Calculated properties

Formula  Symmetry  Method  Remark  Highest-frequency Γ mode without LO–TO splitting [cm-1]
AcScSO₆  P312  r²SCAN+D3(BJ)  without LO-TO splitting  752